Task: estimate the LDA result for Sb$_\text{P}$ in InBaP (Pnma) (1 of 8 replaced).
Answer: average DOS within approximately ±0.4 eV of the Fermi level 0.203 states/eV per atom

Q: What does GGA-PBEsol give for La$_\text{Nb}$ in D022 niobium trialuminide (1 of 9 replaced)?
A: The average DOS within approximately ±0.4 eV of the Fermi level is 0.238 states/eV per atom.

Q: What does v2-sregTM give for AuCuNi$_5$Ir (Immm) (remark: doubtful)?
A: The average DOS within approximately ±0.4 eV of the Fermi level is 1.185 states/eV per atom, the spin polarization near E$_F$ is -30.52 % and the largest single-site spin moment (m$_{max}$) is 0.490 μB.

Q: What does MS0 give for neutral V$_\text{Si}$ in GaPd$_2$SrSi (P4/nmm) (supercell of 40 atoms)?
A: The average DOS within approximately ±0.4 eV of the Fermi level is 0.495 states/eV per atom.

Q: What does LAK give for CdB$_2$ (P6/mmm)?
A: The average DOS within approximately ±0.4 eV of the Fermi level is 0.217 states/eV per atom.

Task: estimate the HSE result for neutral V$_\text{Si}$ in Pt$_5$Y$_2$Si$_2$ (P4/mmm) (supercell of 36 atoms).
Answer: average DOS within approximately ±0.4 eV of the Fermi level 0.297 states/eV per atom

Q: What does WC give for neutral B$_\text{i}$ in WV (Pm$\bar{3}$m) (supercell of 32 atoms)?
A: The average DOS within approximately ±0.4 eV of the Fermi level is 0.803 states/eV per atom.

Q: What does r²SCAN+D3(BJ) give for neutral Se$_\text{Te}$ in TiHfSe$_2$Te$_2$ (P$\bar{3}$m1) (supercell of 54 atoms)?
A: The average DOS within approximately ±0.4 eV of the Fermi level is 0.437 states/eV per atom.

Q: What does r²SCAN+D3(BJ)-ATM give for Zn4Cd3InGa4 (I4mm)?
A: The average DOS within approximately ±0.4 eV of the Fermi level is 0.316 states/eV per atom and the mixing enthalpy with respect to P4/nmm ZnInGa and P4/nmm ZnCdGa is -0.259 meV atom⁻¹.

Task: estimate the r²SCAN result for Ni$_4$CaAsP$_2$ (P4/mmm).
Answer: average DOS within approximately ±0.4 eV of the Fermi level 0.616 states/eV per atom

Task: estimate the MS-PBEl result for SnIn$_2$AgAuCu (Pmm2).
Answer: average DOS within approximately ±0.4 eV of the Fermi level 0.347 states/eV per atom

Task: estimate the BLYP result for O$_\text{C}$ in AlZr$_3$C$_2$ MAX phase (25% O-doped).
Answer: average DOS within approximately ±0.4 eV of the Fermi level 0.389 states/eV per atom

Q: What does HISS give for Zn$_2$AgAu$_2$Sr (P$\bar{3}$m1) (remark: doubtful)?
A: The average DOS within approximately ±0.4 eV of the Fermi level is 0.346 states/eV per atom.

Task: estimate the GGA-PBEsol result for neutral Sb$_\text{Mn}$ (site 2 of 2) in Pd$_{12}$Mn$_3$Sb (P4/mmm) (supercell of 32 atoms).
Answer: average DOS within approximately ±0.4 eV of the Fermi level 0.711 states/eV per atom, spin polarization near E$_F$ 11.99 %, total spin magnetic moment of the cell 22.05 μB and largest single-site spin moment (m$_{max}$) 4.010 μB

Task: estimate the OFR2 result for RhCu3Al6 (P3m1).
Answer: average DOS within approximately ±0.4 eV of the Fermi level 0.191 states/eV per atom

Q: What does AM05 give for Zn substituting for Si in Sc4SiAsS2 (P2/m) (1 in 4)?
A: The average DOS within approximately ±0.4 eV of the Fermi level is 0.363 states/eV per atom.

Task: estimate the r²SCAN result for neutral V$_\text{Si}$ in NbHf$_2$SiC$_4$ (Pmc2$_1$) (supercell of 32 atoms).
Answer: average DOS within approximately ±0.4 eV of the Fermi level 0.218 states/eV per atom

Q: What does GGA-PBEsol give for neutral V$_\text{Hf}$ in ZrHfCS (R3m) (supercell of 28 atoms)?
A: The average DOS within approximately ±0.4 eV of the Fermi level is 0.332 states/eV per atom.

Task: estimate the r²SCAN result for neutral V$_\text{Si}$ (3-fold site) in Au$_2$Y$_2$Si$_3$ (P2$_1$/m) (supercell of 28 atoms).
Answer: average DOS within approximately ±0.4 eV of the Fermi level 0.293 states/eV per atom

Q: What does r²SCAN give for O$_\text{N}$ (next to 1 Hf, 1 Ti and 4 Zr) in TiZr$_3$HfN$_5$ (I4mm) (20% O-doped)?
A: The average DOS within approximately ±0.4 eV of the Fermi level is 0.364 states/eV per atom.

Q: What does r²SCAN give for Si$_5$GeC$_4$ (Imm2)?
A: The average DOS within approximately ±0.4 eV of the Fermi level is 0.079 states/eV per atom and the mixing enthalpy with respect to Imm2 Ge$_3$C$_2$ and Imm2 Si$_3$C$_2$ is -61.86 meV atom⁻¹.

Q: What does OFR2 give for As$_\text{S}$ (site 1 of 4) in SnW$_3$S$_4$Se$_4$ (Pm) (1 of 8 replaced)?
A: The average DOS within approximately ±0.4 eV of the Fermi level is 0.358 states/eV per atom.

Q: What does LDA give for a neutral Ge vacancy (site 2 of 3) in Si2CGe (Pmm2) (48-atom cell)?
A: The average DOS within approximately ±0.4 eV of the Fermi level is 0.127 states/eV per atom.

Task: estimate the r²SCAN result for Ag$_5$IrCa$_6$ (C2/m).
Answer: average DOS within approximately ±0.4 eV of the Fermi level 0.545 states/eV per atom

Task: estimate the GGA-PBEsol result for neutral V$_\text{P}$ in HfBaP$_2$ (R$\bar{3}$m) (supercell of 28 atoms).
Answer: average DOS within approximately ±0.4 eV of the Fermi level 0.330 states/eV per atom

Q: What does GGA-PBEsol give for In$_3$NiRh$_2$Mg$_3$ (P$\bar{6}$2m)?
A: The average DOS within approximately ±0.4 eV of the Fermi level is 0.455 states/eV per atom.

Q: What does SOGGA give for Pt$_3$Co$_8$ (C2/m)?
A: The average DOS within approximately ±0.4 eV of the Fermi level is 1.137 states/eV per atom, the spin polarization near E$_F$ is -62.05 % and the largest single-site spin moment (m$_{max}$) is 1.774 μB.

Q: What does SOGGA give for CoTa$_2$Ti$_2$ (I4/mmm)?
A: The average DOS within approximately ±0.4 eV of the Fermi level is 1.147 states/eV per atom, the spin polarization near E$_F$ is -1.37 % and the largest single-site spin moment (m$_{max}$) is 0.410 μB.

Task: estimate the HSE result for Si$_\text{C}$ (next to 4 Nb and 2 V) in VNb$_4$C$_5$ (C2/m) (1 of 15 replaced).
Answer: average DOS within approximately ±0.4 eV of the Fermi level 0.274 states/eV per atom

Q: What does vdW-DF2 give for Cu$_2$LuO$_4$ (I4$_1$/a)?
A: The average DOS within approximately ±0.4 eV of the Fermi level is 0.378 states/eV per atom, the spin polarization near E$_F$ is 32.67 % and the largest single-site spin moment (m$_{max}$) is 0.249 μB.

Q: What does r²SCAN give for Ni2AuCu (P4mm)?
A: The average DOS within approximately ±0.4 eV of the Fermi level is 0.783 states/eV per atom, the spin polarization near E$_F$ is -60.03 % and the largest single-site spin moment (m$_{max}$) is 0.732 μB.

Q: What does HSE12s give for Pd$_2$Ca$_4$N (I4/mmm)?
A: The average DOS within approximately ±0.4 eV of the Fermi level is 0.381 states/eV per atom.